Task: estimate the DFT (LDA) result for BeZn2CdSeTe3 [Cm] (remark: doubtful: it includes the strain energy of another functional's geometry).
Answer: E_mix (ref. BeZn3SeTe3 and BeCd3SeTe3, both Cm) 10.46 meV/atom

Q: What does vdW-DF2 give for a (110) slab of NiPt2Fe2Mn [P4/mmm] (3.8 Å film) (remark: not the ground state)?
A: The net spin moment is 1.9 μB per atom.

Q: What does DFT-PBEsol give for a phosphorus substitutional on carbon (P_C) in FeMnCs2C6N6 [I4/mmm] (1 in 12)?
A: The DOS near EF (about ±0.4 eV) is 0.218 states/eV per atom, the near-EF spin polarization is -55.15 %, the total spin magnetic moment of the cell is 1 μB and the maximum site-projected spin moment is 0.712 μB.

Q: What does DFT (r2SCAN) give for a sheet of CaFAt?
A: The conduction band minimum below the vacuum level is 2.1 eV.

Task: estimate the DFT-PBEsol result for Ag3CuPt6W2 [I4mm].
Answer: reflectance at 589 nm 59.28 %, refractive index at a wavelength of 589 nm 3.175, extinction coefficient κ (λ = 589 nm) 3.710, refractive index at a wavelength of 193 nm 1.463 and extinction coefficient κ (λ = 193 nm) 1.848

Q: What does DFT (r2SCAN) give for V3CaSb4 [Fmmm]?
A: The lattice parameter along the a axis is 5.602 Å, the b-axis lattice constant is 9.755 Å and the cell parameter along the c axis is 24.12 Å.

Task: estimate the DFT (r2SCAN) result for a (11-20) slab of ordered LaAgSi0.5Sn0.5 [P3m1] (7.0 Å film).
Answer: electron work function 3.8 eV

Q: What does PBEsol+DMFT give for a lithium substitutional on aluminum (Li_Al) in AlCoMn2 [F-43m] (1 in 8)?
A: The max. long-lived d moment (PM state) is 3.458 μB and the largest instantaneous d-shell moment m_inst is 3.637 μB.

Q: What does hybrid DFT (HSE06) give for a neutral tin vacancy (V_Sn) (site 3 of 6) in Sn6GeSi5 [P3m1] (36-atom cell) (remark: doubtful: the moment doesn't fit the electron count, so bands are partly filled on this k-mesh)?
A: The theoretical HOMO-LUMO energy gap ΔEHL is 0.000 eV, the total spin magnetic moment of the cell is 1.486 μB and the maximum site-projected spin moment is 0.108 μB.

Q: What does DFT (r2SCAN) give for the (10-10) surface of YSc2Pd4In [R-3m] (6.7 Å film)?
A: The DOS near EF (about ±0.2 eV) is 0.692 states/eV per atom.

Q: What does OFR2 give for the (010) surface of YbTaO4 [P2/c] (10.7 Å film) (remark: doubtful: it includes the strain energy of another functional's geometry)?
A: The surface formation energy is 0.8 J m-2.

Q: What does SCAN give for Ge substituting for Al (next to 2 As and 2 P) in Al3PAs2 [Imm2] (1 in 15)?
A: The theoretical widest gap in the density of states around EF is 1.536 eV and the theoretical HOMO-LUMO energy gap ΔEHL is 0.000 eV.

Q: What does HSE06+BSE give for LuNbO4 [I41/amd]?
A: The reflectance at 589 nm is 12.14 % and the refractive index at a wavelength of 589 nm is 2.069.

Task: estimate the DFT (r2SCAN) result for a (100) slab of SnCu2S3 [Cmc2_1] (5.7 Å film).
Answer: conduction band minimum below the vacuum level 4.4 eV

Q: What does DFT (LDA) give for Cu4ZrLi [F-43m] (remark: doubtful: it includes the strain energy of another functional's geometry)?
A: The enthalpy of formation is -0.1 eV per atom.

Q: What does SCAN+rVV10 give for a neutral boron interstitial defect (B_i) in RuY8 [P-62m] (27-atom cell)?
A: The DOS near EF (about ±0.4 eV) is 1.180 states/eV per atom.

Task: estimate the SCAN0 result for neutral antisite indium on the gallium sublattice (In_Ga) (site 1 of 2) in AlGaInAs3 [C2] (36-atom cell).
Answer: theoretical widest gap in the density of states around EF 2.192 eV and theoretical HOMO-LUMO energy gap ΔEHL 2.192 eV

Q: What does PBEsol+DMFT give for a (010) slab of NiPS [P2_1/c] (5.5 Å film)?
A: The theoretical energy gap is 0.0 eV.

Task: estimate the DFT-PBEsol result for a neutral indium vacancy (V_In) (site 2 of 8) in ordered InP0.625Sb0.375 [Cm] (32-atom cell, from the pure elements) (remark: doubtful).
Answer: formation enthalpy 1.5 eV

Q: What does GFN1-xTB (tight binding) give for a neutral selenium vacancy (V_Se) (3-fold site) in SnMo6Se8 Chevrel phase (30-atom cell)?
A: The DOS near EF (about ±0.4 eV) is 0.943 states/eV per atom.

Task: estimate the DFT-PBEsol result for PtPdK2RbCsTe4 [P1] (remark: doubtful).
Answer: electron band mass 0.49 m0

Task: estimate the hybrid DFT (HSE06) result for a silicon substitutional on indium (Si_In) in InMgSr3 [C2/c] (1 in 6).
Answer: substitutional energy 0.5 eV

Task: estimate the hybrid DFT (HSE06) result for a neutral oxygen vacancy (V_O) (next to 1 Cr) in Cr2CaBa2O6 [I4/mmm] (44-atom cell) (remark: doubtful: the moment doesn't fit the electron count, so bands are partly filled on this k-mesh).
Answer: theoretical widest gap in the density of states around EF 1.119 eV, theoretical HOMO-LUMO energy gap ΔEHL 0.000 eV, total spin magnetic moment of the cell 24.5 μB and maximum site-projected spin moment 3.368 μB

Q: What does DFT-PBEsol give for neutral antisite selenium on the sulfur sublattice (Se_S) in BiKSSe [R3m] (28-atom cell)?
A: The theoretical widest gap in the density of states around EF is 1.240 eV and the theoretical HOMO-LUMO energy gap ΔEHL is 1.240 eV.

Q: What does DFT (r2SCAN) give for GaCr6Ge [Pm-3]?
A: The lattice parameter along the a axis is 4.541 Å, the density is 8.056 g/cm3, the average nearest-neighbor distance is 2.335 Å and the mean interatomic distance between gallium and its 12 nearest neighbouring atoms is 2.539 Å.

Q: What does WC give for a neutral silicon interstitial (Si_i) in ordered Ge0.75Si0.25 [I-42d] (64-atom cell, Ge-rich) (remark: doubtful: it includes the strain energy of another functional's geometry)?
A: The formation enthalpy is 3.6 eV.

Task: estimate the HISS result for a (101) slab of Zn5Sc4Ca [P4/mmm] (13.2 Å film).
Answer: DOS near EF (about ±0.2 eV) 0.518 states/eV per atom

Q: What does r2SCAN+SOC give for a (010) slab of BiMoTi4 [C2/m] (3.4 Å film) (remark: doubtful: it includes the strain energy of another functional's geometry)?
A: The surface formation energy is 1.9 J m-2.

Task: estimate the hybrid DFT (HSE06) result for a (11-20) slab of GaPt2Mg4Ge [P-6m2] (4.4 Å film).
Answer: DOS near EF (about ±0.2 eV) 0.457 states/eV per atom

Q: What does HSEsol give for the (100) surface of MnNi4Ge [C2/m] (3.7 Å film)?
A: The near-EF spin polarization is -19.99 % and the maximum site-projected spin moment is 3.935 μB.

Q: What does MACE-MPA-0 (machine-learned potential) give for neutral antisite zirconium on the gallium sublattice (Zr_Ga) in SnGaZr4N2 [P-6m2] (32-atom cell, from the pure elements)?
A: The formation enthalpy is 1.4 eV.

Task: estimate the MACE-MPA-0 (machine-learned potential) result for neutral antisite nickel on the cobalt sublattice (Ni_Co) (site 1 of 3) in Ni3PdCo3 [I4mm] (35-atom cell, from the pure elements).
Answer: formation enthalpy 0.1 eV